Sr<sub>2</sub>Sn (101) (Pnma), terminated by Sr over Sn
functional: r2SCAN
tensile surface stress averaged over directions: 0.4 N/m

Pd<sub>5</sub>SnSi (101) (P4/mmm), terminated by half a plane of Pd over Pd and Pd
functional: r2SCAN
tensile surface stress averaged over directions: 1.7 N/m

CaNi2O3(O2) (Pmmn), (021) surface, ending in 2 O over O
functional: r2SCAN
tensile surface stress averaged over directions: 0.3 N/m

BaCuBi (0001) (P6<sub>3</sub>/mmc), terminated by half a plane of Ba over CuBi
functional: r2SCAN+rVV10
tensile surface stress averaged over directions: 0.2 N/m

NiSi<sub>3</sub>P<sub>3</sub> (001) (P2<sub>1</sub>), terminated by P over SiP
functional: r2SCAN
tensile surface stress averaged over directions: 2.6 N/m

Ni<sub>2</sub>RhS<sub>4</sub> (011) (Imma), terminated by half a plane of Ni<sub>2</sub>Rh over 4 S
functional: r2SCAN
tensile surface stress averaged over directions: -0.2 N/m

iron digermanide (111) (Fm-3m), terminated by Ge over Fe
functional: r2SCAN
tensile surface stress averaged over directions: 1.1 N/m

HfTi<sub>2</sub>N<sub>2</sub> (103) (Immm), terminated by Ti over HfN<sub>2</sub>
functional: r2SCAN
tensile surface stress averaged over directions: 3.6 N/m

C15 ZrMo2 (Fd-3m), (110) surface, ending in half a plane of Mo over ZrMo
functional: r2SCAN
tensile surface stress averaged over directions: 2.4 N/m

D019 MoCo<sub>3</sub> (10-10) (P6<sub>3</sub>/mmc), terminated by 2 Co over MoCo
functional: r2SCAN
tensile surface stress averaged over directions: 2.0 N/m

Ni<sub>7</sub>Ge<sub>4</sub> (100) (Imm2), terminated by Ni<sub>7</sub>Ge<sub>4</sub> over Ni<sub>7</sub>Ge<sub>4</sub>
functional: r2SCAN
tensile surface stress averaged over directions: 3.4 N/m

copper metavanadate (011) (P-1), terminated by O over V
functional: r2SCAN
tensile surface stress averaged over directions: -0.1 N/m